Simulation summary

Calculations on the reaction C2H4* → CH2CH* + H* on Si-terminated ZrSi2(021) (axes c < a < b) with harmonic transition-state theory on rev-vdW-DF2 (remark: this method missed its lab check on barriers; the barrier may be too low, as DFT didn't follow the whole path) yield a log10(k_1/s⁻¹), forward step, T = 200 °C of 4.9, a log10(k_1/s⁻¹), forward step, T = 300 °C of 6.3, a log10(k_1/s⁻¹), forward step, T = 400 °C of 7.3, a log10(k_rev/s⁻¹) at 300 °C, per site at unit coverages of 2.6 and a log10 of the fraction of gas-phase collisions with the surface that lead to reaction at 300 °C of -0.3.
With RPBE//rev-vdW-DF2, we obtain for the reaction CH2NH* → CHNH* + H* on Ni/Si-terminated NiSi(111) an activation energy from the adsorbed reactant of 0.85 eV and an apparent activation barrier, referenced to the gas-phase reactant of -0.84 eV.
With r2SCAN+rVV10, we obtain for the band of the bend of GeH bonded to three Si (2 modes per cell) at the reacting site before the step H* + H* → H2(g) (at neighbouring atoms of two dimers in one row (Si-H and Ge-H)) on (001)-oriented silicon (2×1 surface, bare apart from the active site) (cell covering 2.4 square nanometres) an intensity-weighted mean harmonic frequency of 563 cm⁻¹ and a harmonic frequency with H replaced by D of 401 cm⁻¹.
Calculations on a single Ir adatom at a B step (with a triangular microfacet), with Sb in every second site of its edge, of Ir(111) with PBEsol (remark: the same calculation in r2SCAN+rVV10 missed its lab check on metal adatoms; the adatom is metastable, as it's lower once it enters or rearranges the surface; the added element's arrangement is assumed) yield an adsorption energy of the adatom attached to the step from the lower terrace, free-atom reference (negative = bound) of -6.989 eV.
With PBEsol, we obtain for perovskite CaTiO3 ((111) film at 0% biaxial strain, space group Pmn21, pseudocubic axes a ≤ b ≤ c, single domain at 0 K and fixed strain) (remark: the same calculation in r2SCAN+rVV10 missed its lab check; functionals disagree over twofold along one direction; functionals disagree on whether it's polar; the cell is polar, so this may be a frozen ferroelectric's response; r2SCAN+rVV10 overestimates undoped CaTiO3's permittivity) a minimum eigenvalue of the total (electronic + ionic) dielectric tensor of 256, a median eigenvalue of the static permittivity tensor ε_s of 303 and a static relative permittivity ε_r (maximum principal value) of 310.
Calculations on Ba-doped SrTiO3 perovskite (3 Ba replacing Sr per 4 f.u.) (lowest arrangement found, (001) film at -3% biaxial strain, space group P4mm) with PBEsol (remark: not checked against measurements; for one orientation of the dopants) yield an E(strained) − E(stress-free) of 75.2 meV per formula unit and an avg. in-plane stress (tensile +, compressive −) of -7.4 GPa.
Calculations on an isolated pair of neutral F and Zr atoms (lowest electronic state found, spin-unrestricted) with scalar-relativistic r2SCAN yield a difference between the numbers of majority- and minority-spin electrons at 0.45 Å of 1, a difference between the numbers of majority- and minority-spin electrons at 0.5 Å of 1, a difference between the numbers of majority- and minority-spin electrons at 0.6 Å of 1, a difference between the numbers of majority- and minority-spin electrons at 0.7 Å of 3, a difference between the numbers of majority- and minority-spin electrons at 0.8 Å of 3 and a difference between the numbers of majority- and minority-spin electrons at 0.9 Å of 3.
Calculations on the reaction [CH3S]* + HfCp(NMe2)3 → NMe2* + [CH3S]Hf(C5H5)(NMe2)2 (HfCp(NMe2)3 = (cyclopentadienyl)tris(dimethylamido)hafnium) at a full inhibitor layer of methanethiol (bound by MeSH + OH* → CH3S* + H2O; 3.3 per nm²), less one molecule per cell, on amorphous HfO2 with 6.7 OH/nm² (surface cell area 1.19 nm², p = 10 Pa) with transition-state theory on r2SCAN+rVV10 (remark: not checked against measurements; one patch of a glass that a learned potential made; with estimated vibrations) yield a log10 of the attempt frequency for reaction from the adsorbed state in s⁻¹ at 250 °C of 10.4 and a log10[k(250 °C)/s⁻¹] for the adsorbed precursor state reacting of -1.3.
Calculations on the gas-phase reaction AlMe2Br → AlMeBr + Me with a collision-limit estimate on ωB97M-V//PBE0-D3(BJ) (remark: not checked against measurements) yield a log10 of the upper limit to the high-pressure-limit rate constant (s⁻¹) at 200 °C of -21.0, a log10 of the upper limit to the high-pressure-limit rate constant (s⁻¹) at 300 °C of -14.2 and a log10 of the upper limit to the high-pressure-limit rate constant (s⁻¹) at 400 °C of -9.4.
Calculations on the O(N)–F(i) complex in hexagonal GaN (charge +1, spin 1/2, about C1 symmetry, nucleus: Ga with 4 N at 1.95 to 1.96 Å, 2.7 Å from the atom with the most spin) with r2SCAN on HSE06 geometries (remark: this charge is never the stable one; the isotropic part lacks core polarization; in a test radical the isotropic part was over 25% off the all-electron value) yield an A_iso(⁶⁹Ga) of -25.5 MHz and a Ga-69 dipolar hyperfine constant A_dip (A∥ = A_iso + 2A_dip) of 0.58 MHz.
With r2SCAN+rVV10, we obtain for the reaction [C5H6O2]H* + HfCpCl3 → [C5H6O2]Hf(C5H5)Cl2* + HCl (HfCpCl3 = trichloro(cyclopentadienyl)hafnium) at a full inhibitor layer of acetylacetone (enol) (bound by Hacac → C5H7O2* + ½ H2; 2.5 per nm²) on bare Ru(0001) surface (cell footprint 1.57 nm²) (remark: not checked against measurements) a ΔE_rxn (separated reactants → separated products) of 0.33 eV.
With transition-state theory on rev-vdW-DF2//r2SCAN+rVV10, we obtain for the reaction O-H* + Hf(NEtMe)4 → O-Hf(NEtMe)3* + HNEtMe (Hf(NEtMe)4 = tetrakis(ethylmethylamido)hafnium) on methylated amorphous SiO2 (a model of SiOCH), with 2.8 Si-CH3 and 1.4 OH per nm² (1.45 nm² cell, gas at 10 Pa) (remark: not checked against measurements; an upper limit; one patch of a glass that a learned potential made; the slab may have a lower form) an Arrhenius activation energy for desorption of the gaseous product at 250 °C of 0.81 eV and a log10(k_des/s⁻¹) of the gaseous product at 250 °C of 9.8.